Computed values

compound	space group	theory	result
C2 Fe1 Mn1 Sr1	I$\bar{4}$m2, tetragonal	r2SCAN	unscreened plasma energy of free electrons 1.99 eV; least unscreened plasma energy over polarisations 1.30 eV; lowest plasmon 11.91 eV; sunlight absorbed by an opaque piece 59 %; daylight through a 10 nm film 38 %; width of hyperbolic range 0.00 eV
La1 S4 Sr1 Y2	P2/m, monoclinic	r2SCAN	unscreened plasma energy of free electrons 4.62 eV; least unscreened plasma energy over polarisations 4.41 eV; lowest plasmon 2.60 eV; width of clear window above plasmon 0.00 eV; plasmonic quality −ε1/ε2 at 633 nm 1.3; sunlight absorbed by an opaque piece 37 %